DFT results

Compound  Symmetry  Theory  Remark  Enthalpy of formation [eV/atom]
BaSbO3  C2/m  PBEsol  -  -2.16
LaAuZnAs2  P3m1  LDA  doubtful: it includes the strain energy of another functional's geometry  -0.67
SnCs2F2I4  I4/mmm  PBEsol  -  -1.62
RbCO  I4/mmm  r2SCAN  -  -0.96
AlCr2C  R3m  MACE-MPA-0 (machine-learned potential)  -  -0.20
IrPtGe2Si2  R-3m  r2SCAN  -  -0.36
Sr2ZnSb2  Cmc21  MACE-MPA-0 (machine-learned potential)  -  -0.81
Zn2TlAlCl4  Cm  optB86b-vdW  doubtful: it includes the strain energy of another functional's geometry  -0.97